Simulation summary

Crystal	Case	Method	Remark	Quadrupole coupling C_Q of ¹⁷O [MHz]
amorphous InGaZnO4 of low density (5.24 g/cm³)	O atom (bonded to 1 In and 2 Ga; 2.70 Å from the defect) at an O vacancy holding one H (charge +1; as H on metal; the missing O was bonded to 2 Ga and 1 Zn; nearest metals Ga at 1.9 Å, Zn at 2.7 Å, Ga at 3.1 Å, Zn at 3.2 Å and Ga at 3.3 Å)	HSE06 on r2SCAN geometries	such values missed their lab check; a learned potential made the glass	6.05